First-principles data

Q: What does r²SCAN give for Ni5GaBi [P4/mmm]?
A: The density of electronic states g(E) within roughly 0.4 eV on either side of the Fermi level is 0.675 states/eV per atom.

Task: estimate the PET-OMAD-S (machine-learned potential) result for the (101) surface of NaAlH4 [I41/a] (13.5 Å film).
Answer: specific surface energy 0.3 J m-2

Task: estimate the BLYP result for a gallium atom occupying an indium lattice site (GaIn) in Mg6LaIn2 [P4/mmm] (1 of 8 replaced).
Answer: density of electronic states g(E) within roughly 0.4 eV on either side of the Fermi level 0.471 states/eV per atom

Q: What does SevenNet-0 (machine-learned potential) give for La3Ni2N3P2 [I4/mmm]?
A: The compression modulus is 149 GPa.

Task: estimate the r²SCAN result for neutral antisite copper on the cobalt sublattice (CuCo) in CuCo3Ni2S8 [R3m] (28-atom supercell).
Answer: mean radial displacement of the defect's first coordination shell (positive outward) 0.077 angstrom and greatest distance moved by any host atom 0.106 angstrom

Q: What does r2SCAN+SOC give for neutral hydrogen in an interstitial position (H_{i}) in Sr5Tl3 [Fmmm] (32-atom supercell)?
A: The density of electronic states g(E) within roughly 0.4 eV on either side of the Fermi level is 0.878 states/eV per atom.

Q: What does HSE give for InAlPAs [Pmm2]?
A: The volume is 24 A^3/atom.

Task: estimate the HSE result for a niobium atom occupying a silicon lattice site (NbSi) (next to 4 Hf and 4 Si) in HfSi2 [C2/c] (1 of 20 replaced).
Answer: density of electronic states g(E) within roughly 0.4 eV on either side of the Fermi level 0.266 states/eV per atom

Task: estimate the optB86b-vdW result for Zn substituting for Al in Sc2InAlN4 [Cmmm] (1 in 6) (remark: doubtful: it includes the strain energy of another functional's geometry).
Answer: substitution energy 3.5 eV

Task: estimate the r2SCAN+SOC result for the VW5Mo6 (001) surface [Immm] (d_slab = 19.9 Å).
Answer: theoretical band gap E_g 0.0 eV

Q: What does N12 give for a neutral tantalum vacancy (VTa) (site 1 of 2) in Ta3WTi2C6 [P-1] (24-atom supercell)?
A: The density of electronic states g(E) within roughly 0.4 eV on either side of the Fermi level is 0.288 states/eV per atom.

Q: What does GGA-PBEsol give for Se substituting for Cl in H4MnO2Cl2 [C2/m] (1 in 8) (remark: not the ground state)?
A: The substitution energy is 2.0 eV.

Q: What does GGA-PBEsol give for the BaAgI3 (001) surface [C2/m] (d_slab = 5.1 Å)?
A: The electron affinity (EA) is 2.8 eV.

Task: estimate the r²SCAN result for Cd substituting for Zn in ZnSeO3 [Pnma] (1 in 8).
Answer: cell parameter a 5.983 angstrom, lattice parameter b 7.730 angstrom, length of lattice vector c 5.075 angstrom, average bond length at the dopant site (6 nearest neighbors) 2.309 angstrom and volumetric strain based on volume per atom 2.439 %

Task: estimate the HSE result for W2CoRh [P1].
Answer: theoretical band gap E_g 0.0 eV

Task: estimate the HSE result for an indium atom occupying a tin lattice site (InSn) (site 1 of 4) in NiAg11Sn4 [Pmm2] (1 of 8 replaced).
Answer: density of electronic states g(E) within roughly 0.4 eV on either side of the Fermi level 0.269 states/eV per atom